DFT results

Crystal	Case	Theory	Remark	Result
SiHI2 adsorbate on the Si termination of NiSi2(111) with an existing PF3 adlayer (1.7 PF3 nm⁻²)	1.15 nm² surface supercell	RPBE//rev-vdW-DF2	the same calculation in rev-vdW-DF2 missed its lab check on clean surfaces; an adsorbed state may be short-lived	formation energy (against HI(g), SiH4(g) and H2(g)) -1.64 eV; change in adsorption energy from the clean surface (positive if weaker) -0.10 eV
boron diffusion from below toward the Cu(100) surface	areal density 1.7 B atoms/nm², from the strongest binding site no more than 2.15 Å below the surface to the strongest one on it	BEEF-vdW on rescaled rev-vdW-DF2 geometries	not checked against measurements; a host atom moved far off its site; metastable, as a structure with a displaced host atom lies lower	overall barrier (without zero-point energy) 0.17 eV
amorphous ternary oxide containing indium and zinc in a mole ratio of 1 to 2	In atom (bonded to 6 O; 3.93 Å from the defect) at an O vacancy holding one H (charge +1; as H on metal; the missing O was bonded to 2 In and 2 Zn; nearest metals Zn at 2.0 Å, In at 2.1 Å, Zn at 2.1 Å, In at 2.5 Å and Zn at 2.9 Å)	LAK on r2SCAN geometries	such values missed their lab check, which had only other elements; a learned potential made the glass	quadrupole coupling C_Q of ¹¹⁵In 96 MHz
Pca2₁ Hf0.5Zr0.5O2 with La on 12.5% and W on 6.25% of the cation sites	no applied stress, one quasirandom Hf13Zr13La4W2O64 supercell, single-domain homogeneous reversal, Pbcm-mediated, O crossing from one side of the cation planes to the other	DFT (PBEsol)	not checked against measurements	switching barrier 151.0 meV per formula unit; energy of the reversed state relative to the start, with the dopants left in place -0.8 meV per formula unit; spontaneous polarization (half the charge switched along c) 74.4 μC/cm²